Calculated properties

DFT (r2SCAN) run on zinc-blende GeSi (space group F-43m), silver on the germanium site (Ag_Ge), ordered model, q = -1 (remark: rough, as its electronic state depends on the k-points) finished: displacement of Ag from the lattice site = 0.04 Å